Computed values

compound & case & functional & remark & result \\
\hline
Mn diffusion along the coincidence interface of Cu(111) with two sheets of 2H-MoS2 & matched at 19:12 surface cells, rotated by 6.6°, MoS2 strained by -0.2% and -0.2% & rev-vdW-DF2 & the same calculation in r2SCAN missed its lab check; an idealized interface & migration barrier of the pair of substitutional Mn and a vacancy on Cu sites (along [-101]) 0.85 eV; migration barrier of the pair of substitutional Mn and a vacancy on Cu sites (along [1-21]) 0.85 eV; migration barrier of the Mn interstitial or interstitialcy (along [-101]) 1.18 eV; migration barrier of the Mn interstitial or interstitialcy (along [1-21]) 1.18 eV \\
Mn grain-boundary diffusion in the Σ = 11 (332)[1$\bar{1}$0] symmetric tilt GB of FCC Cu & - & RPBE & the same calculation in r2SCAN missed its lab check & migration barrier of the pair of substitutional Mn and a vacancy on Cu sites (along [1-10]) 0.79 eV; migration barrier of the pair of substitutional Mn and a vacancy on Cu sites (along [11-3]) 1.24 eV; migration barrier of the Mn interstitial or interstitialcy (along [1-10]) 0.80 eV \\